1. Pd on Ti's site in amorphous TiB2, mean over sites: RPBE on r²SCAN geometries (remark: not checked against measurements; a learned potential made the glass; some hops end in hardly any well; sites were chosen for an easy hop of the host's atom) Em (hop into adjacent Ti vacancy) 0.82 eV
2. a-InGaZnO (In:Ga:Zn = 1:2:1), O atom (bonded to 1 In, 2 Ga and 1 Zn; 2.83 Å from the defect) at interstitial H (charge -1; as H on metal; nearest metals Ga at 1.5 Å, Zn at 2.3 Å, Ga at 3.1 Å, Ga at 3.2 Å and Ga at 3.2 Å): DFT-r2SCAN (remark: not checked against measurements; a learned potential made the glass; usually not the lowest form at this charge; without the cell's charged background, about 0.2 eV higher per unit of positive charge; with the core hole its sign may differ) initial-state O 1s binding energy relative to the average for oxygen in the defect-free film 0.69 eV, defect-induced initial-state shift in the O 1s binding energy of the same atom 0.07 eV
3. H-terminated Si(100)-(2×1) (one H per dimer atom), band of the C-C stretch of CH3 bonded to C (mixed with the rock of CH3 bonded to C; the higher in wavenumber of 2 such; one mode per cell) at the reacting site after the step Si-H* + Hf(NEtMe)4 → Si-NEtMe* + HfH(NEtMe)3, lateral cell size 1.2 nm²: r²SCAN+rVV10 (remark: the product may have lower forms) d_avg of the bonds involved in the stretching mode 1.521 Å, Cartesian interatomic force constant along the bond 18.2 eV/Å², fraction of the band's vibrational character from the assigned motion 40 %
4. amorphous Ta2O5 with 4.7 OH per nm², Hf atom (in C6H16HfN2; bonded to 2 N, and to 3 O of the surface) of the adsorbed product of the step O-H* + O-Hf(NEtMe)3* → (O)2Hf(NEtMe)2* + HNEtMe (earlier: Hf(NEtMe)4 binds at O-H and loses NEtMe as HNEtMe), coverage 0.79 per nm²: r²SCAN+rVV10 (remark: one small patch, and a learned potential made the glass; the surface is metastable, as it has a lower form; the product may have lower forms) minimum bond distance r_min(Hf–N) 2.01 Å, largest bond length d(Hf–N) 2.02 Å, minimum Hf–O bond distance to the substrate 2.05 Å, d_max(Hf–O_surf) 2.14 Å, height h above the top non-H atom of the adsorbate-free slab 0.2 Å
5. RuAl(110) with a terrace Br coverage of 1.0 nm⁻², etch step *Ru + *Br → RuBr(g) (the Ru is an adatom, and takes Br from the terrace), lateral cell area of 1.00 nm²: r²SCAN+rVV10 (remark: not checked against measurements; r2SCAN+rVV10's magnetism here may be an artefact; the open-shell product is less sure) ΔE_rxn including desorption of the products 5.32 eV
6. amorphous Ga-Zn oxide (Ga:Zn = 1:5), Ga atom (neighbours O at 1.81, 1.82 and 1.83 Å; H at 1.65 Å; nearest metal Zn at 2.89 Å; 1.65 Å from the defect) at an O vacancy holding two H (charge 0; as two H on metals; the missing O was bonded to 1 Ga and 3 Zn; nearest metals Ga at 1.8 Å, Zn at 2.0 Å, Zn at 2.7 Å, Zn at 2.8 Å and Zn at 3.1 Å): DFT-r2SCAN (remark: such values missed their lab check; a learned potential made the glass) ⁷¹Ga quadrupole coupling constant (C_Q) -8.2 MHz, electric field gradient asymmetry parameter 0.79
7. reaction Ir(Cp)* → Ir* + (Cp)* on Ir(111) precovered with 3.9 N per nm², simulation cell of 1.03 nm² in the surface plane: optB88-vdW//rev-vdW-DF2 (remark: this method puts whole depositions too far uphill) surface reaction energy ΔE, each adsorbate in its own cell 1.21 eV
8. a-InGaZnO (In:Ga:Zn = 3:1:1), Ga atom (bonded to 4 O; 3.48 Å from the defect) at interstitial H (charge +1; as a hydroxyl; nearest metals Zn at 2.4 Å, In at 2.6 Å, In at 2.7 Å, In at 2.8 Å and In at 3.4 Å): LAK on r²SCAN geometries (remark: such values missed their lab check; a learned potential made the glass; the sign means little, as η is near 1) ⁷¹Ga quadrupole coupling constant (C_Q) -19.1 MHz
9. the gas-phase dissociative electron attachment e⁻ + WO2H(OiPr) → W(O)H(OiPr) + O⁻: CCSD(T)//ωB97X-D3(BJ) (remark: not checked against measurements; some of this molecule's thresholds have a large triples correction) thermodynamic threshold energy at 0 K 6.08 eV
10. SiH₂I₂* → SiH₂I* + I* on the Si-terminated tetragonal WSi₂(112) surface with 4.0 N(CH₃)₂/nm² preadsorbed, simulation cell of 1.24 nm² in the surface plane: r²SCAN+rVV10//rev-vdW-DF2 (remark: the same calculation in rev-vdW-DF2 missed its lab check on clean surfaces' barriers; the barrier may be too high, as the path starts above the reactants' lowest state; the saddle has no imaginary mode on a rigid slab; the layer rearranges into a higher form than its reference, and a lower one may exist) ETS − EIS, with the adsorbed reactant as initial state 0.79 eV, Ea,rev (from separately adsorbed products) 1.85 eV, Ea,app (from the gas-phase reactant) 0.37 eV
11. a-InGaZnO (In:Ga:Zn = 1:4:1), O atom (neighbours Ga at 1.79 Å (which has 4 O), Zn at 1.93 Å (4 O), Zn at 1.95 Å (5 O)), sample 7, generated by quenching, no defect introduced, smeared by 1 eV, energy axis anchored to the peak position measured for ZnO: r²SCAN with a full core hole (remark: such values missed their lab check; a learned potential made the glass) O K-edge onset energy (σ = 0.25 Mb) 532.18 eV, E_centroid (O K-edge XAS, 528–548 eV) 538.91 eV, X-ray absorption peak energy Ep (O K edge, 1st of 4 peaks) 536.8 eV, photon energy of O K-edge absorption peak 2 of 4 538.8 eV, O K-edge photoabsorption peak location (no. 3 of 4) 542.2 eV, position of the 4th of 4 absorption peaks at the O K edge 545.5 eV
12. the reaction CH3CHCHC* → CH2CHCHC* + H* on Al/Cu-terminated η2-CuAl(001) (axes b < c < a): optB88-vdW//rev-vdW-DF2 (remark: the same calculation in rev-vdW-DF2 missed its lab check) ETS − EIS, with the adsorbed reactant as initial state 1.00 eV